crystal & symmetry & case & method & remark & electronic density of states near the Fermi level (within about 0.2 eV) [states/eV per atom] \\
\hline
tetragonal strontium iridium gallium germanide SrIr4Ga2Ge4 (0 0 1) surface & I-42m & 4.5-Å-thick slab & r²SCAN & - & 0.832 \\
rhombohedral lanthanum iron silicide LaFeSi2 (11-20) surface & R-3m & 5.9-Å-thick slab & r²SCAN & doubtful & 0.961 \\